Computed values

## SiMe2(NMe2)2 adsorbed on bare TiN(111), ending in Ti, not dissociated, surface concentration 1.08E14 cm-2
vdW-DF2 results
remark: the same calculation in r2SCAN+rVV10 missed its lab check; at best metastable, as a reacted form is lower in r2SCAN+rVV10
adsorption energy (negative if bound): -0.71 eV

## amorphous Hf0.5Zr0.5O2 on amorphous SiO2, O atom (bonded to 3 Zr at 2.06 to 2.16 Å; 2.2 Å from the defect's centre; 5.6 Å into the amorphous Hf0.5Zr0.5O2 from the interface) at interstitial H (charge +1; 4.6 Å into the amorphous Hf0.5Zr0.5O2 from the interface) in a stack
r2SCAN ΔSCF on HSE06 geometries results
remark: atoms' shifts narrowly missed their lab check; one small model of the interface
core-level O 1s binding-energy shift (relative to the same atom without the defect): 0.21 eV